DFT results

crystal & space group & system & method & result \\
\hline
tetragonal SrYSi & P4/nmm & on the lattice of SrYGa & HSE06 hybrid DFT & density of states N(E) averaged over approximately E$_{F}$ ± 0.2 eV 0.658 states/eV per atom \\
tetragonal ZrCu$_{2}$Ga & P4/mmm & - & HSE12s & density of states N(E) averaged over approximately E$_{F}$ ± 0.2 eV 0.623 states/eV per atom; average v$_{F}$ 4.329 10⁵ m/s \\
tetragonal Mg$_{3}$Ti$_{2}$Ru & P4/mmm & on the lattice of Mg3Sc2Ru & r²SCAN+SOC & density of states N(E) averaged over approximately E$_{F}$ ± 0.2 eV 0.992 states/eV per atom \\
monoclinic InGaPSb & P2$_{1}$/m & - & HSE06 hybrid DFT & density of states N(E) averaged over approximately E$_{F}$ ± 0.2 eV 0.258 states/eV per atom \\
La6LuScO2 & Fm-3m & - & DFT (PBEsol) & density of states N(E) averaged over approximately E$_{F}$ ± 0.2 eV 0.813 states/eV per atom; G$_{Hill}$ 34.63 GPa; Hill Young's modulus E$_{H}$ 87.38 GPa; stiffness matrix element C11 100.3 GPa; stiffness matrix element C12 41.46 GPa; stiffness matrix element C44 38.60 GPa \\
PtAl7 & P2/m & - & r2SCAN meta-GGA & density of states N(E) averaged over approximately E$_{F}$ ± 0.2 eV 0.344 states/eV per atom \\
CuMgO2 & Cmme & uniaxial strain ε = +3% along [010] & mBEEF & density of states N(E) averaged over approximately E$_{F}$ ± 0.2 eV 0.262 states/eV per atom \\
hexagonal Y$_{3}$O & P6$_{3}$22 & - & DFT-LDA & density of states N(E) averaged over approximately E$_{F}$ ± 0.2 eV 1.296 states/eV per atom \\